First-principles data

formula; symmetry; theory; result
orthorhombic EuS₃Zr; Pnma, no. 62; r²SCAN; "elastic constant C44 27.4 GPa; elastic constant C55 46.3 GPa; elastic constant C66 45.6 GPa"
C4H10CdCl4F6N2; C2/c; r2SCAN+rVV10; CBM effective mass 0.87 m₀